Computed values

r²SCAN gives monoclinic Sc₂BiGdO₆ in P2₁/m, no. 11 (remark: the magnetic order is undecided) a net magnetization of 0.0 μB/atom. r²SCAN predicts that tetragonal CuSrN in P4₂/mmc, no. 131 has a net magnetization of 0.0 μB/atom. r2SCAN+rVV10 gives monoclinic Th₂LaPS₄ in P2₁/c, no. 14 a net magnetization of 0.0 μB/atom. r²SCAN gives trigonal CrTl₂F₆ in P3̄m1, no. 164 a net magnetization of 0.0 μB/atom. r2SCAN+rVV10 gives B2O3 in C2 a net magnetization of 0.0 μB/atom. r2SCAN+U predicts that orthorhombic CrCa₂F₆ in Pmma, no. 51 has a net magnetization of 0.0 μB/atom. r2SCAN+U gives rhombohedral Cr₂Mn₆O₉ in R3̄, no. 148 a net magnetization of 0.0 μB/atom. r²SCAN gives orthorhombic PtNiV in Cmcm, no. 63 a net magnetization of 0.0 μB/atom. HSE gives KMnTe2 in I-4m2 a net magnetization of 0.0 μB/atom. r²SCAN predicts that KAlCr2O8 in C2/m has a net magnetization of 0.0 μB/atom. r²SCAN gives monoclinic Ag₃NaSe₂ in C2/m, no. 12 a net magnetization of 0.0 μB/atom. r²SCAN gives zircon-type VTbO₄ (remark: 4f moments left out) a net magnetization of 0.0 μB/atom.